Calculated properties

formula	space group	case	measured	functional	remark	result
Ag1 I3 Tl2	R3̄, No. 148	tellurium atom occupying an iodine lattice site (1-fold site), 1 in 18	-	mBEEF	doubtful: it includes the strain energy of another functional's geometry	substitution energy 1.92 eV
Ge3 Ir1 Sr1	I4mm, No. 107	neutral germanium vacancy defect (5-fold site), 25-atom cell, from the pure elements	-	PET-OMat-S (machine-learned potential)	-	formation energy 1.90 eV
As1 Ga8 P7	P3m1, No. 156	neutral phosphorus vacancy defect (site 6 of 7), 48-atom cell	-	sX-LDA	-	calculated gap between filled and empty levels 0.000 eV; net spin moment of the cell 1 μB; largest spin moment on one atom 0.120 μB
gupeiite (triiron silicide)	-	-	ordered moment 2.2 μB (DO3, for Fe, Fe [B] site, 8 Fe neighbours)	AM05	-	density of states within about 0.4 eV of the Fermi level 0.884 states/eV per atom; spin polarisation near the Fermi level -0.45 %; largest spin moment on one atom 2.536 μB